Compound & Symmetry & Case & Theory & Remark & Result \\
\hline
CaCdSn & P63mc & - & vdW-DF-cx & - & density of states within about 0.2 eV of the Fermi level 0.125 states/eV per atom \\
SrAuLiSi2 & I-4m2 & - & HSE06 & - & density of states within about 0.2 eV of the Fermi level 0.282 states/eV per atom; shear modulus (Hill average) 49.83 GPa; Young's modulus (Hill average) 120.2 GPa; elastic constant C11 125.8 GPa; elastic constant C12 24.24 GPa; elastic constant C13 45.31 GPa \\
ZrTiAgIn & P4mm & - & HSEsol & - & density of states within about 0.2 eV of the Fermi level 0.757 states/eV per atom; mean Fermi velocity 3.247 10⁵ m/s \\
ScCdNi4 & F-43m & -1% uniaxial strain along [001] & PBEsol & - & density of states within about 0.2 eV of the Fermi level 0.684 states/eV per atom; energy relative to the unstrained cell 0.709 meV/atom; uniaxial stress, positive in tension -1.753 GPa \\
Mg3Cu2Ag3 & P-62m & constrained to the Mg3Pd2Ag3 lattice & LDA (VWN) & - & density of states within about 0.2 eV of the Fermi level 0.324 states/eV per atom \\
GeTe3 & P4/mmm & - & AM05 & doubtful: the k-mesh, or the interpolation on it, may be too coarse & density of states within about 0.2 eV of the Fermi level 0.382 states/eV per atom; mean Fermi velocity 11.66 10⁵ m/s \\
TaPt2Al & P4/mmm & - & r2SCAN+rVV10 & - & density of states within about 0.2 eV of the Fermi level 0.605 states/eV per atom; mean Fermi velocity 4.834 10⁵ m/s \\
NbAu3 & P4/mmm & - & mBEEF & - & density of states within about 0.2 eV of the Fermi level 0.526 states/eV per atom; mean Fermi velocity 6.522 10⁵ m/s \\